PdAu (space group R-3m) was studied in DFT-r2SCAN, where its energy of formation equals -0.07 eV per atom. RhCo4 (space group R-3m) (+0.5% uniaxial strain along [0001]) was studied in DFT-PBEsol, where its density of states within about 0.2 eV of the Fermi level equals 1.277 states/eV per atom, its spin polarisation near the Fermi level equals -41.47 %, its largest spin moment on one atom equals 1.719 μB, its energy relative to the unstrained cell equals 0.275 meV/atom and its uniaxial stress, positive in tension equals 1.946 GPa.